Simulation summary

With SCAN, we obtain for the tin sulfide SnS2 [Pnnm, #58] (on the lattice of PbS2) a computed VBM–CBM gap of 0.45 eV. Experiment gives SnS2 (P-3m1) a band gap of 2.22 eV (single crystal, n-type, grown by chlorine vapor transport).

Calculations on the beryllium zinc sulfide BeZnS2 [Pmc21, #26] with DFT-r2SCAN yield a computed VBM–CBM gap of 3.72 eV.

Calculations on chromatite (CaCrO4) with DFT-r2SCAN yield a computed VBM–CBM gap of 2.39 eV.

With DD-r2SCANH, we obtain for K2MnCl4Br2 [I4/mmm, #139] (+2.4% biaxial strain in the (001) plane, other dimensions held) a computed VBM–CBM gap of 2.21 eV.